Simulation summary

Formula	Space group	Method	Result
C12H10Cu3N36O2	P-1	r2SCAN+rVV10	number of 3d electrons per copper atom in filled states 9.3; centre of gravity of the occupied Cu 3d states with respect to the top of the valence band -2.45 eV; number of 2p electrons per carbon atom in filled states 1.9; centre of gravity of the occupied C 2p states with respect to the top of the valence band -6.73 eV; number of 2p electrons per oxygen atom in filled states 5.1; centre of gravity of the occupied O 2p states with respect to the top of the valence band -4.14 eV
Y4Bi2Sb	I-42d	r2SCAN+rVV10	number of 5s electrons per antimony atom in filled states 1.5; centroid of the occupied Sb 5s PDOS (EF = 0) -10.00 eV; number of 5p electrons per antimony atom in filled states 3.8; centroid of the occupied Sb 5p PDOS (EF = 0) -3.21 eV
Rb3La3ZrTe8	R-3m	r2SCAN+rVV10	number of 4p electrons per rubidium atom in filled states 6.0; centre of gravity of the occupied Rb 4p states with respect to the top of the valence band -10.94 eV; number of 5d electrons per lanthanum atom in filled states 1.8; number of 4f electrons per lanthanum atom in filled states 0.2; centre of gravity of the occupied La 4f states with respect to the top of the valence band -0.83 eV; number of 4d electrons per zirconium atom in filled states 2.6
DyPdAs	Pnma	r2SCAN meta-GGA	number of 5d electrons per dysprosium atom in filled states 2.1; number of 4d electrons per palladium atom in filled states 9.3; centroid of the occupied Pd 4d PDOS (EF = 0) -3.53 eV; number of 4s electrons per arsenic atom in filled states 1.5; centroid of the occupied As 4s PDOS (EF = 0) -11.94 eV; number of 4p electrons per arsenic atom in filled states 3.8
Y4IrSn3	Pmm2	r2SCAN meta-GGA	number of 5p electrons per tin atom in filled states 3.0; centroid of the occupied Sn 5p PDOS (EF = 0) -2.47 eV
Na3Cd4F12	Im-3	r2SCAN meta-GGA	number of 4d electrons per cadmium atom in filled states 9.9; centroid of the occupied Cd 4d PDOS (EF = 0) -5.11 eV; number of 2p electrons per fluorine atom in filled states 5.7; centroid of the occupied F 2p PDOS (EF = 0) -1.82 eV
Lu4Hf3O12	P-1	r2SCAN meta-GGA	number of 2p electrons per oxygen atom in filled states 4.9; centre of gravity of the occupied O 2p states with respect to the top of the valence band -2.08 eV
Hf3CoN	Cmcm	r2SCAN meta-GGA	number of 5d electrons per hafnium atom in filled states 2.9; centroid of the occupied Hf 5d PDOS (EF = 0) -2.39 eV; number of 3d electrons per cobalt atom in filled states 7.8; centroid of the occupied Co 3d PDOS (EF = 0) -2.17 eV; number of 2p electrons per nitrogen atom in filled states 4.1; centroid of the occupied N 2p PDOS (EF = 0) -5.10 eV